We ran GGA-PBEsol on tetragonal Sr$_4$Ir$_4$TlCdSi$_2$ (I4mm) and found that its bulk modulus is 52 GPa.